We ran GGA-PBEsol on the band of the antisymmetric Si-C stretch of CH3 bonded to Si (mixed with the rock of CH3 bonded to Si; skeletal bend at Si bonded to two C, N and O; one mode per cell) at the reacting site after the step O-H* + SiMe3(NMe2) → O-SiMe2(NMe2)* + CH4 on a-SiO2 terminated by OH at an areal density of 4.1 nm⁻² (1.5 nm² cell) (remark: not checked against measurements; one small patch, and a learned potential made the glass; the product may have lower forms; rough, from few k-points) and found that its IR intensity per cell summed over both in-plane directions is 170 km/mol.

We ran GGA-PBEsol on the band of the Si-Si stretch of SiH3 bonded to Si (one mode per cell) at the reacting site after the step Si2H6(g) → Si2H5* + H* (at the two atoms of one dimer (bare Si and bare Ge)) on otherwise H-terminated Si(001)-2×1 (2.4 nm² cell) (remark: not checked against measurements; the product may have lower forms; rough, from few k-points) and found that its IR intensity per cell summed over both in-plane directions is 1.6 km/mol.